Calculated properties

formula & space group & system & theory & remark & result \\
\hline
4H-SiC & P63mc & Mg on Si's site next to P on Si's site, 4H polytype, charge 0, spin 1/2, on the quasi-cubic site of Si and the quasi-cubic site of Si, about C1 symmetry, nucleus: P with 4 C at 1.74 to 1.84 Å, part of the defect, 3.79 Å from the atom with the most spin & HSE06 & - & spin density integrated over the atom's Voronoi cell 0.000 electrons \\
elemental silicon-I & - & $\mathrm{Ga_{Si}}$-$\mathrm{Pt_{Si}}$ pair, charge 0, spin 1/2, about Cs symmetry, nucleus: Si with 3 Si at 2.34 to 2.36 Å and 1 Pt at 2.35 Å, 2.35 Å from the atom with the most spin & DD-PBE0 on HSE06 geometries & - & spin density integrated over the atom's Voronoi cell 0.190 electrons \\
monoclinic HfO2 & P21/c & Al on Hf's site next to interstitial Cu, charge +1, spin 1/2, about C1 symmetry, nucleus: Hf with 7 O at 2.04 to 2.22 Å, 3.88 Å from the atom with the most spin & PBEsol on HSE06 geometries & - & spin density integrated over the atom's Voronoi cell 0.004 electrons \\
HfZrO4 & Pc & N on O's site next to Sr on Hf's site, polar orthorhombic phase, Hf and Zr in alternate (001) planes, charge 0, spin 1/2, on the O site with 2 Hf and 1 Zr at a mean 2.11 Å, about C1 symmetry, nucleus: Hf with 7 O at 1.99 to 2.64 Å and 1 N at 2.17 Å, 2.17 Å from the atom with the most spin & PBEsol on HSE06 geometries & - & spin density integrated over the atom's Voronoi cell -0.001 electrons \\
zinc-blende GaAs & F-43m & Ta on Ga's site, charge +1, spin 1/2, about D2d symmetry, nucleus: Ta with 4 As at 2.50 Å, part of the defect and with the most spin & HSE06 & - & spin density integrated over the atom's Voronoi cell 0.812 electrons; site-projected net spin of s character (PAW sphere) 0.147 electrons; d contribution to the site's PAW-sphere spin magnetisation 0.643 electrons \\
zincblende indium monophosphide & F-43m & $\mathrm{O_{P}}$-$\mathrm{O_{P}}$ pair, charge +1, spin 1/2, about Cs symmetry, nucleus: P with 4 In at 2.56 to 2.63 Å, 4.46 Å from the atom with the most spin, mean of 2 alike & PBEsol on HSE06 geometries & this charge is never the stable one & spin density integrated over the atom's Voronoi cell 0.019 electrons \\
cubic yttrium(III) oxide & Ia-3 & $\mathrm{Al_{Y}}$-$\mathrm{Hf_{Y}}$ pair, charge 0, spin 1/2, on the Y site with 6 O at a mean 2.28 Å and the Y site with 6 O at a mean 2.28 Å, about C1 symmetry, nucleus: Y with 6 O at 2.30 to 2.36 Å, 3.77 Å from the atom with the most spin & r2SCAN on HSE06 geometries & - & spin density integrated over the atom's Voronoi cell 0.152 electrons \\
monoclinic gallia & - & point defect $\mathrm{Cd_{Ga}}$, charge 0, spin 1/2, on the Ga site with 6 O at a mean 2.00 Å, about C1 symmetry, nucleus: Cd with 6 O at 2.11 to 2.26 Å, part of the defect, 2.17 Å from the atom with the most spin & PBEsol on HSE06 geometries & - & spin density integrated over the atom's Voronoi cell 0.109 electrons \\